Computed values

Q: What does r²SCAN+rVV10 give for Au2SeBr6 in C2/c?
A: The average Bader charge of Au is 0.22 e, the average Bader charge of Se is 0.86 e and the average Bader charge of Br is -0.22 e.

Q: What does DFT-r2SCAN give for CsRh2F7 in C2/c?
A: The average Bader charge of Cs is 0.95 e, the average Bader charge of Rh is 1.68 e and the average Bader charge of F is -0.62 e.